- MgHf2O5 (Cmcm): hybrid DFT (HSE06) theoretical energy band gap 6.45 eV
- KNiP3O9 (R3): r2SCAN+U B/G 1.12, longitudinal acoustic velocity 5.74 km s⁻¹, transverse speed of sound 3.66 km s⁻¹, mean sound speed 4.03 km s⁻¹, characteristic Debye temperature Θ 490 K, theoretical minimum κL 1.2 W/(m K)
- BiAlSe3 (Ama2): hybrid DFT (HSE06) theoretical energy band gap 2.22 eV
- LiPbYCl6 (P-31c): r2SCAN+rVV10 ab-plane effective electron mass 1.4 m_0, electron effective mass along the c axis 0.92 m_0
- Na1.5Li1.5FeF6 fluoride garnet: r2SCAN+U shear modulus μ 25.3 GPa, E 64.6 GPa, Poisson's ratio 0.28, mass per unit volume 3.06 g/cc, K 48.1 GPa, A^U 0.02; vs measured: density = 2.995 g/cm³ (garnet, powder, experimental density, not X-ray)
- V2SbO6 (P42nm): r2SCAN+U average Bader charge of V 2.14 e, average Bader charge of Sb 3.08 e, average Bader charge of O -1.23 e
- Rb2Pd(NO2)2Cl2 (Cmce): hybrid DFT (HSE06) theoretical energy band gap 3.21 eV
- ErAu4 (I4/m): DFT (r2SCAN) real relative permittivity (n² − k²) at 633 nm -5.7, absorptive part ε2 of the complex permittivity for 633 nm light 22
- GdNpPO (Pmc21): r2SCAN shifted to the HSE06 gap index of refraction for a-polarized light (589 nm) 2.69, refractive index at 589 nm for light polarized along b 2.23, nc(589 nm) 2.70
- W2MnFe3 (P63/mmc): DFT (r2SCAN) C11 466 GPa, C12 136 GPa, C13 120 GPa, C33 353 GPa, C44 96.5 GPa
- HfFe4B (P6/mmm): DFT (r2SCAN) V/N 12.1 A^3/atom
- ordered K0.5Na0.5GaCl4 (R-3): r2SCAN+rVV10 m*_DOS (electrons) 0.56 m_0, effective conduction band density of states (300 K) 1e+19 cm^-3, energy separation between the two lowest conduction bands 0.67 eV, effective mass of holes 13 m_0, hole DOS mass mdh 22 m_0, effective valence band density of states (300 K) 2.6e+21 cm^-3
- CsBa(CO3)2 (C2/c): DFT (r2SCAN) DOS at the Fermi level 0.54 per eV per atom
- Sc2AuZn (P4/mmm): DFT (r2SCAN) Sc 3d electron count per atom (filled states) 2.0, centroid of the occupied Sc 3d PDOS (EF = 0) -2.01 eV, Au 5d electron count per atom (filled states) 9.5, centroid of the occupied Au 5d PDOS (EF = 0) -5.29 eV, Zn 3d electron count per atom (filled states) 9.9, centroid of the occupied Zn 3d PDOS (EF = 0) -7.37 eV
- CdCl2-type NiI2 (R-3m): r2SCAN+U+rVV10 average Bader volume of Ni 12.4 Å^3, average Bader volume of I 38.6 Å^3
- BaIrAl2 (Cmcm): DFT (r2SCAN) electric field gradient Vzz at Ba -17.3 ×10²¹ V/m², asymmetry parameter of the electric field gradient at Ba 0.62, Ba quadrupolar coupling constant CQ (absolute value) 98.5 MHz, highest nuclear quadrupole resonance frequency of barium 52.3 MHz, electric field gradient Vzz at Al 4.05 ×10²¹ V/m², asymmetry parameter of the electric field gradient at Al 0.03